Compound & Theory & Remark & Result \\
\hline
gas-phase reaction [V(OEt)4]2 → 2 V(OEt)4 & ωB97M(2)//PBE0-D3(BJ) & not checked against measurements; a ground state's spin is unsure & heat of dissociation at 298 K 129.1 kJ/mol \\
gas-phase reaction [GaH]2 → 2 GaH & ωB97M(2)//PBE0-D3(BJ) & not checked against measurements & heat of dissociation at 298 K 111.8 kJ/mol \\
gas-phase reaction [InMe]2 → 2 InMe & r2SCAN-D4//PBE0-D3(BJ) & - & heat of dissociation at 298 K 47.5 kJ/mol \\
the gas-phase reaction [Be(OMe)2]2 → 2 Be(OMe)2 & ωB97M-V//PBE0-D3(BJ) & not checked against measurements & heat of dissociation at 298 K 232.4 kJ/mol; ΔG_rxn at 298 K and 1 bar 160 kJ/mol; ΔG_rxn at 500 K and 1 bar 112 kJ/mol; ΔG_rxn at 700 K and 1 bar 66 kJ/mol \\
gas-phase reaction [ZnCl2]2 → 2 ZnCl2 & PBE0-D3(BJ) & not checked against measurements & heat of dissociation at 298 K 87.0 kJ/mol; entropy of reaction, ΔS_rxn (T = 298 K, P = 1 bar) 132 J/(mol K) \\
gas-phase reaction Sc2(N(CH3)2)6 → 2 Sc(N(CH3)2)3 & r2SCAN-D4//PBE0-D3(BJ) & not checked against measurements & 298 K dissociation enthalpy 240.5 kJ/mol \\
the gas-phase reaction [In(SiH3)3]2 → 2 In(SiH3)3 & ωB97M-V//PBE0-D3(BJ) & not checked against measurements & heat of dissociation at 298 K 70.0 kJ/mol; ΔG_rxn at 298 K and 1 bar 14 kJ/mol; ΔG_rxn at 500 K and 1 bar -24 kJ/mol; ΔG_rxn at 700 K and 1 bar -62 kJ/mol \\
gas-phase reaction [Be(NMe2)2]2 → 2 Be(NMe2)2 & r2SCAN-D4//PBE0-D3(BJ) & not checked against measurements & heat of dissociation at 298 K 225.5 kJ/mol \\
the gas-phase reaction [ZnMe(OMe)]2 → 2 ZnMe(OMe) & ωB97M(2)//PBE0-D3(BJ) & not checked against measurements & heat of dissociation at 298 K 156.8 kJ/mol \\
gas-phase reaction [Ga(vinyl)Cl2]2 → 2 Ga(vinyl)Cl2 & r2SCAN-D4//PBE0-D3(BJ) & not checked against measurements & heat of dissociation at 298 K 93.7 kJ/mol \\
gas-phase reaction [Mo(OMe)4]2 → 2 Mo(OMe)4 & PBE0-D3(BJ) & not checked against measurements; a ground state's spin is unsure & heat of dissociation at 298 K 194.1 kJ/mol; entropy of reaction, ΔS_rxn (T = 298 K, P = 1 bar) 205 J/(mol K) \\
gas-phase reaction Ta2Cl10 → 2 TaCl5 & r2SCAN-D4//PBE0-D3(BJ) & not checked against measurements & 298 K dissociation enthalpy 49.3 kJ/mol \\
gas-phase reaction Ta2F10 → 2 TaF5 & optB88-vdW//PBE0-D3(BJ) & not checked against measurements & 298 K dissociation enthalpy 89.2 kJ/mol \\
gas-phase reaction Ru3F15 → 3 RuF5 & ωB97M-V//PBE0-D3(BJ) & not checked against measurements; spin-contaminated; a ground state's spin is unsure & 298 K dissociation enthalpy 327.4 kJ/mol \\
gas-phase reaction [GaEt]2 → 2 GaEt & ωB97M(2)//PBE0-D3(BJ) & - & heat of dissociation at 298 K 38.2 kJ/mol \\
gas-phase reaction [InI3]2 → 2 InI3 & CCSD(T)//PBE0-D3(BJ) & - & heat of dissociation at 298 K 99.2 kJ/mol \\
gas-phase reaction [AlMe2(SH)]2 → 2 AlMe2(SH) & ωB97M-V//PBE0-D3(BJ) & not checked against measurements & heat of dissociation at 298 K 155.0 kJ/mol; ΔG_rxn at 298 K and 1 bar 92 kJ/mol; ΔG_rxn at 500 K and 1 bar 50 kJ/mol; ΔG_rxn at 700 K and 1 bar 9 kJ/mol \\
gas-phase reaction [SrBr2]2 → 2 SrBr2 & r2SCAN-D4//PBE0-D3(BJ) & not checked against measurements & heat of dissociation at 298 K 220.7 kJ/mol \\
gas-phase reaction [Ga(OH)]2 → 2 Ga(OH) & ωB97M-V//PBE0-D3(BJ) & not checked against measurements & heat of dissociation at 298 K 112.2 kJ/mol; ΔG_rxn at 298 K and 1 bar 64 kJ/mol; ΔG_rxn at 500 K and 1 bar 30 kJ/mol; ΔG_rxn at 700 K and 1 bar -2 kJ/mol \\
the gas-phase reaction [Li(NEtMe)]2 → 2 Li(NEtMe) & r2SCAN-D4//PBE0-D3(BJ) & not checked against measurements & heat of dissociation at 298 K 214.9 kJ/mol \\
gas-phase reaction [GaH3]2 → 2 GaH3 & ωB97M-V//PBE0-D3(BJ) & not checked against measurements & heat of dissociation at 298 K 97.5 kJ/mol; ΔG_rxn at 298 K and 1 bar 56 kJ/mol; ΔG_rxn at 500 K and 1 bar 28 kJ/mol; ΔG_rxn at 700 K and 1 bar 0.0 kJ/mol \\
the gas-phase reaction [InMe2Br]2 → 2 InMe2Br & CCSD(T)//PBE0-D3(BJ) & - & heat of dissociation at 298 K 127.8 kJ/mol \\
gas-phase reaction [BCl3]2 → 2 BCl3 & CCSD(T)//PBE0-D3(BJ) & not checked against measurements; the dimer is a loose pair & heat of dissociation at 298 K 7.2 kJ/mol \\
gas-phase reaction [Sn(OEt)4]2 → 2 Sn(OEt)4 & PBE0-D3(BJ) & not checked against measurements & heat of dissociation at 298 K 138.9 kJ/mol; entropy of reaction, ΔS_rxn (T = 298 K, P = 1 bar) 235 J/(mol K) \\
gas-phase reaction [ZnH(SH)]2 → 2 ZnH(SH) & PBE0-D3(BJ) & not checked against measurements & heat of dissociation at 298 K 90.7 kJ/mol; entropy of reaction, ΔS_rxn (T = 298 K, P = 1 bar) 162 J/(mol K) \\
gas-phase reaction Nb2(CH3O)10 → 2 Nb(CH3O)5 & RPBE//PBE0-D3(BJ) & not checked against measurements & 298 K dissociation enthalpy -2.5 kJ/mol \\
gas-phase reaction [Hf(NHMe)4]2 → 2 Hf(NHMe)4 & ωB97M(2)//PBE0-D3(BJ) & not checked against measurements & heat of dissociation at 298 K 185.9 kJ/mol \\
the gas-phase reaction [Be(OiPr)2]2 → 2 Be(OiPr)2 & CCSD(T)//PBE0-D3(BJ) & not checked against measurements & heat of dissociation at 298 K 250.0 kJ/mol \\
gas-phase reaction Ru2Cl4(CO)6 → 2 RuCl2(CO)3 & ωB97M-V//PBE0-D3(BJ) in PySCF & not checked against measurements & 298 K dissociation enthalpy 223.5 kJ/mol \\
gas-phase reaction W2Br10 → 2 WBr5 & optB88-vdW//PBE0-D3(BJ) & not checked against measurements; spin-orbit coupling is treated only roughly; a ground state's spin is unsure & 298 K dissociation enthalpy 56.7 kJ/mol \\
gas-phase reaction [CaH2]2 → 2 CaH2 & ωB97M(2)//PBE0-D3(BJ) & not checked against measurements & heat of dissociation at 298 K 218.2 kJ/mol \\
gas-phase reaction [BMe2Cl]2 → 2 BMe2Cl & PBE0-D3(BJ) & not checked against measurements; the dimer is a loose pair & heat of dissociation at 298 K 11.0 kJ/mol; entropy of reaction, ΔS_rxn (T = 298 K, P = 1 bar) 133 J/(mol K) \\